{"formula": "the reaction HfH(NH2)(Cp)* → HfH(NH2)* + (Cp)* on Hf/N-terminated HfN(100)", "xc": "r²SCAN+rVV10//rev-vdW-DF2", "remark": "the same calculation in rev-vdW-DF2 missed its lab check; a much lower path may exist; DFT didn't follow the whole path", "activation barrier from the adsorbed reactant [eV]": 1.57}
{"formula": "gaseous Hf(EtCp)", "case": "name: (ethylcyclopentadienyl)hafnium", "xc": "G0W0@ωB97X-D3(BJ)//ωB97X-D3(BJ)", "remark": "not checked against measurements", "binding energy of occupied level 1 (counted from the highest, with levels of like energy grouped) [eV]": 5.9, "binding energy of occupied level 2 (counted from the highest, with levels of like energy grouped) [eV]": 5.9, "binding energy of occupied level 3 (counted from the highest, with levels of like energy grouped) [eV]": 6.3, "binding energy of occupied level 4 (counted from the highest, with levels of like energy grouped) [eV]": 9.1, "binding energy of occupied level 5 (counted from the highest, with levels of like energy grouped) [eV]": 9.3, "binding energy of occupied level 6 (counted from the highest, with levels of like energy grouped) [eV]": 12.5}
{"formula": "zincblende cadmium telluride", "case": "Hf_Cd defect", "xc": "DD-RSH-CAM", "emission width at 300 K (hole capture at charge +1) [eV]": 0.29}
{"formula": "SiHCl3 adsorbed on Si-terminated tetragonal MoSi2(112) precovered with 3.6 (Cp) per nm²", "case": "1.65 nm² cell", "xc": "rev-vdW-DF2", "remark": "the search may have missed a lower arrangement of the layer", "longest Cl-Si bond length within the adsorbate [Å]": 2.05, "Si-H bond length within the adsorbate [Å]": 1.48}
{"formula": "diffusion of Si along the fcc Ir Σ5 (210)[001] symmetric tilt GB", "xc": "RPBE", "remark": "the same calculation in r2SCAN missed its lab check", "energy of the substitutional Si above the most stable state of Si there [eV]": 0.00, "energy of the pair of substitutional Si and a vacancy on Ir sites above the most stable state of Si there [eV]": 1.17, "energy of the Si interstitial or interstitialcy above the most stable state of Si there [eV]": 0.37}
{"formula": "gaseous Sr(O2CH)2", "case": "name: bis(formato)strontium", "xc": "binary-encounter-Bethe (BEB) theory on G0W0 levels//ωB97X-D3(BJ)", "remark": "not checked against measurements", "total electron-impact ionization cross section at 12 eV [Å²]": 0.287, "total electron-impact ionization cross section at 15 eV [Å²]": 1.50, "total electron-impact ionization cross section at 20 eV [Å²]": 4.04, "total electron-impact ionization cross section at 30 eV [Å²]": 8.05, "total electron-impact ionization cross section at 50 eV [Å²]": 11.8, "total electron-impact ionization cross section at 70 eV [Å²]": 13.0}
{"formula": "monoclinic zirconia", "case": "(Ge_Zr–Ca_Zr) defect complex, charge -2", "xc": "DFT-r2SCAN", "remark": "such values missed their lab check", "initial-state O 1s binding-energy shift from the perfect crystal (one atom 4.3 Å from the defect's centre) [eV]": -0.73}
{"formula": "3C-SiC", "sg": "F-43m", "case": "V on C's site, charge +1, 2 unpaired electrons, V relaxed off the site, like an interstitial beside a vacancy", "xc": "DFT-r2SCAN", "distance from V to C (the 2 nearest C among the neighbors of V and of its starting site) [Å]": 2.15, "stretching force constant between V and C (the 2 nearest C among the neighbors of V and of its starting site) [eV/Å²]": 6.2, "distance from V to C (the 3rd nearest C among the neighbors of V and of its starting site) [Å]": 2.18, "stretching force constant between V and C (the 3rd nearest C among the neighbors of V and of its starting site) [eV/Å²]": 6.0, "distance from V to Si (the nearest Si among the neighbors of V and of its starting site) [Å]": 2.22, "stretching force constant between V and Si (the nearest Si among the neighbors of V and of its starting site) [eV/Å²]": 14.0}
{"formula": "amorphous In-Zn oxide (In:Zn = 1:5)", "case": "O atom (bonded to 2 In and 2 Zn; 3.10 Å from the defect) at an O vacancy (charge +2; the missing O was bonded to 2 In and 2 Zn; nearest metals In at 2.4 Å, In at 2.5 Å, Zn at 2.6 Å, Zn at 2.6 Å and Zn at 3.4 Å)", "xc": "DFT-r2SCAN", "remark": "such values missed their lab check; a learned potential made the glass", "quadrupole coupling C_Q of ¹⁷O [MHz]": 2.66, "field-gradient asymmetry η": 0.04}
{"formula": "Hf on Mo's site in a stack of monoclinic HfO2(010) between Mo(110) electrodes with 5.6 more O per nm²", "case": "in the electrode's outer plane at interface 1, at a site bonded to 9 Mo + 2 O, 9.4×10¹³ per cm²", "xc": "DFT-PBEsol", "remark": "one site in one model; only its sign was checked against measurements", "shift of the electron barrier (positive if the effective work function rises) [eV]": 0.01}
{"formula": "adsorbed CH₃ on Al-terminated Al₃Ti(110) carrying 17.9 pre-adsorbed Ti per nm²", "case": "1.4 nm² cell", "xc": "r²SCAN+rVV10//rev-vdW-DF2", "remark": "the same calculation in rev-vdW-DF2 missed its lab check on clean surfaces; the program warned about an electronic state", "adsorption energy (negative if bound) [eV]": -3.12, "change in adsorption energy from the clean surface (positive if weaker) [eV]": -1.36}
{"formula": "rhombohedral PZT 50/50 (Pb₂ZrTiO₆)", "sg": "R3m", "case": "Co_Zr defect", "xc": "G0W0 from r²SCAN + r²SCAN relaxation energies", "remark": "less sure for a partly filled d or f shell; the host's gap is unsure; not converged with the cell's size; not checked against measurements", "transition level above valence band (0/-1) [eV]": 0.96}
{"formula": "non-crystalline Ga-Zn oxide of metal composition Ga:Zn = 1:2", "case": "O atom (bonded to 1 Ga and 3 Zn; to 1 Ga and 2 Zn without the defect; 2.61 Å from the defect) at an O vacancy holding one H (charge -1; as H on metal; the missing O was bonded to 4 Zn; nearest metals Zn at 1.7 Å, Zn at 2.0 Å, Zn at 2.3 Å, Zn at 2.7 Å and Zn at 3.3 Å)", "xc": "LAK on r²SCAN geometries", "remark": "such values missed their lab check; a learned potential made the glass; it may ionize in a larger cell; metals trap two of the electrons, and in HSE06 such forms are almost never as stable as charge +1; includes a lasting rearrangement of the glass; the sign means little, as η is near 1", "quadrupole coupling C_Q of ¹⁷O [MHz]": 2.47}
{"formula": "a-InGaZnO (In:Ga:Zn = 2:3:1)", "case": "O atom (bonded to 1 In and 2 Ga; 3.05 Å from the defect) at an O vacancy (charge 0; the missing O was bonded to 1 In and 2 Ga; nearest metals Ga at 1.6 Å, Ga at 1.6 Å, In at 2.3 Å, Ga at 3.5 Å and Ga at 3.8 Å)", "xc": "HSE06 on r²SCAN geometries", "remark": "such values missed their lab check; a learned potential made the glass", "quadrupole coupling C_Q of ¹⁷O [MHz]": 5.99}
{"formula": "a-InGaZnO (In:Ga:Zn = 2:1:2)", "case": "O atom (neighbours Ga at 1.83 Å (which has 4 O), Zn at 1.93 Å (5 O), In at 2.27 Å (6 O); H at 2.24 Å; 2.24 Å from the defect) at an O vacancy with one H 2.9 Å away (charge -1; as H on metal; the missing O was bonded to 2 Ga and 1 Zn; the metals nearest to the vacant site are In at 2.1 Å, In at 2.1 Å, Zn at 2.2 Å, Zn at 3.3 Å and Ga at 3.4 Å)", "xc": "DFT-r2SCAN", "remark": "not checked against measurements; a learned potential made the glass; it may ionize in a larger cell; metals trap two of the electrons, and in HSE06 such forms are almost never as stable as charge +1; includes a lasting rearrangement of the glass; without the cell's charged background, about 0.2 eV higher per unit of positive charge; with the core hole its sign may differ", "initial-state O 1s binding-energy shift (relative to its element's mean in the defect-free film) [eV]": -0.72, "initial-state O 1s binding-energy shift (relative to the same atom without the defect) [eV]": -1.00}
{"formula": "wurtzite Zn0.67Mg0.33O with In on 8.33% of the cation sites and compensating vacancies on 4.17% of the cation sites", "case": "stress-free, one quasi-random Zn26Mg16In4O48 cell, uniform polarization reversal through the layered hexagonal structure", "xc": "HSE06 on r²SCAN+rVV10 geometries", "remark": "not checked against measurements", "switching barrier [meV per formula unit]": 13.2}
{"formula": "•As(Ga2As) dangling bond near the Al₂O₃/GaAs(001) interface with As termination", "case": "1.2 Å into the GaAs from interface 1, the upper As-terminated (001) face of GaAs against Al2O3, total charge 0, reaction: among the atoms of As• + HCl, a step that breaks Cl-H and forms As-H", "xc": "r²SCAN+rVV10", "remark": "one path at one site in one model; a more direct path may be much lower; not checked against measurements", "energy of the transition state relative to the neutral passivated site alone and a free H atom [eV]": -1.30}
{"formula": "the reaction CH3O* → CH3* + O* on Si-terminated HfSi(210) (axes b < c < a)", "xc": "rev-vdW-DF2", "remark": "not checked against measurements", "reaction energy (each species adsorbed separately) [eV]": -0.91}
{"formula": "Al3Sc", "sg": "Pm-3m", "case": "free-standing 1.3 nm thick (110) film, 9 atomic layers, both faces Al-terminated, with 4.2 H atoms/nm² adsorbed in an ordered layer on the top face", "xc": "RPBE on rescaled r²SCAN geometries", "remark": "this method missed its lab check on elements' work functions", "work function (mean of the top and bottom faces) [eV]": 3.96}
{"formula": "α-aluminum fluoride", "sg": "R3̄c", "case": "Auᵢ defect", "xc": "r²SCAN with HSE06 band edges", "remark": "a lower state may be missing; spin-orbit coupling matters here, and is left out; less sure for a partly filled d or f shell; an unsure finite-size correction; the host's gap may be too narrow", "transition level above valence band (+2/+1) [eV]": 2.06, "transition level below conduction band (+2/+1) [eV]": 8.45}
{"formula": "interfacial diffusion of Pt along the Ti-terminated Rh(111)–TiN(111) coincidence boundary", "case": "matched at 16:13 surface cells, rotated by 13.9°, TiN strained by -0.4% and -0.4%", "xc": "DFT-PBEsol", "remark": "the same calculation in r2SCAN missed its lab check; an idealized interface; metastable, as the host can rebuild around the defect", "energy of the pair of substitutional Pt and a vacancy on Rh sites above the most stable state of Pt there [eV]": 1.47}
{"formula": "cubic AlGa₃P₄", "sg": "P4̄3m", "case": "Ru_Al defect, an ordered alloy", "xc": "r²SCAN with HSE06 band edges", "remark": "less sure for a partly filled d or f shell; a charge may not be stable", "transition level above valence band (-1/-2) [eV]": 1.99, "transition level below conduction band (-1/-2) [eV]": 0.30}
{"formula": "GaAs(100)-(2×2), ending in As-S pairs", "case": "recoil ejection of AsS from the surface, kick along the outward normal to the group AsS as a whole with ligands that it shared with its neighbours, which has 2 As-Ga and 2 S-Ga bonds to the surface and whose As is outermost, 1.28 nm² cell at 0 K", "xc": "DFT-r2SCAN", "mean length of its As-Ga bonds to the surface (before the kick) [Å]": 2.52, "mean length of its S-Ga bonds to the surface (before the kick) [Å]": 2.44, "As-S bond length within the group (before the kick) [Å]": 2.36, "total Bader charge of the group (before the kick) [e]": -0.86, "Bader charge of the kicked As (before the kick) [e]": -0.10, "mean Bader charge of the Ga bonded to it (before the kick) [e]": 0.77}
{"formula": "a-Al₃O₃N", "case": "one Ne atom, at one cell's lowest site, centred 2.18 Å from the nearest atom of the undisturbed glass, closest contact Ne to Al 2.27 Å", "xc": "r²SCAN+rVV10", "remark": "not checked against measurements; a learned potential made the glass", "solution energy (from the free gas, negative if bound) [eV]": 0.60, "zero-point correction to the solution energy [eV]": 0.04}
{"formula": "gas-phase dissociation Hf(NMe2)3(O2CH) → Hf(NMe2)3 + O2CH", "xc": "B2GP-PLYP-D3(BJ)//ωB97X-D3(BJ)", "remark": "not checked against measurements", "bond dissociation energy at 0 K [eV]": 6.16}
{"formula": "TaN", "sg": "P-62m", "case": "Rh on N's site", "xc": "PBEsol on r²SCAN geometries", "remark": "not checked against measurements; may not be converged with the cell's size", "solution energy (against bulk Rh and N2) [eV]": 7.58}
{"formula": "reaction C2H2* → 2 CH* on Al-terminated D023-ZrAl3(110)", "xc": "RPBE//rev-vdW-DF2", "remark": "not checked against measurements", "reaction energy (each species adsorbed separately) [eV]": 0.18}
{"formula": "reconstructed bare β-Si₃N₄(0001)", "case": "one impact of a neutral 35 eV Ar atom, incident along the normal, aimed at a point 0.1 Å from the highest Si atom, on a line that passes 0.10 Å from Si 0.6 Å below the top and 1.66 Å from N at the top, slab at 0 K, depths below the host's highest atom, negative above it", "xc": "r²SCAN molecular dynamics", "remark": "one trajectory, not a mean", "gain in potential energy (at 1 fs) [eV]": -0.02, "gain in potential energy (at 6 fs) [eV]": 0.06, "gain in potential energy (at 11 fs) [eV]": 0.81, "gain in potential energy (at 16.2 fs) [eV]": 4.69, "gain in potential energy (at 22.2 fs) [eV]": 19.59, "gain in potential energy (at 23.5 fs) [eV]": 18.71}
{"formula": "reaction AlCpI2* → AlCpI* + I* on Al/Co-terminated CoAl(110)", "xc": "harmonic transition-state theory on r²SCAN+rVV10//rev-vdW-DF2", "remark": "the same calculation in rev-vdW-DF2 missed its lab check on barriers; close to its periodic image, so may depend on the cell's size; the slab's lower magnetic state isn't used", "log10 of the reaction probability per collision from the gas (300 °C)": 0.0}
{"formula": "diamond (carbon)", "case": "(O_C–Al_C) defect complex, charge -2, spin 1/2, about C1 symmetry, nucleus: C with 4 C at 1.53 to 1.55 Å, 2.31 Å from the atom with the most spin", "xc": "r²SCAN on HSE06 geometries", "remark": "in a test radical the isotropic part was over 25% off the all-electron value", "isotropic ¹³C hyperfine coupling a [MHz]": 60.9, "axial ¹³C hyperfine coupling b (A∥ = a + 2b) [MHz]": 4.96}
{"formula": "reaction Cu(iPr-amd)* → Cu* + iPr-amd* on Al-terminated θ-CuAl2(001) precovered with 0.5 iPr-amd per nm²", "case": "1.83 nm² cell, iPr-amd: N,N'-diisopropylacetamidinate", "xc": "harmonic transition-state theory on RPBE//rev-vdW-DF2", "remark": "the surface itself rearranges; the barrier may be far too high, as the top wasn't joined to the reactant; no saddle, as the path falls straight to the products; may be too fast, as any rise to the separated fragments isn't counted", "log10 of the forward rate constant in s⁻¹ (200 °C)": 6.3, "log10 of the forward rate constant in s⁻¹ (300 °C)": 7.3, "log10 of the forward rate constant in s⁻¹ (400 °C)": 8.0, "log10 of the reaction probability per collision from the gas (300 °C, if the layer doesn't block it)": 0.0}
{"formula": "bimolecular gas-phase exchange WH₂Br₃ + AlH₃ → WH₃Br₂ + AlH₂Br", "xc": "ωB97X-D3(BJ)", "W-Br distance (reacting bond in the first reactant) [Å]": 2.41, "W-Br Mayer bond order (reacting bond in the first reactant)": 1.13, "Hirshfeld charge on the W in the first reactant [e]": 0.35, "Al-H distance (reacting bond in the second reactant) [Å]": 1.59, "Al-H Mayer bond order (reacting bond in the second reactant)": 0.95, "Hirshfeld charge on the Al in the second reactant [e]": 0.49}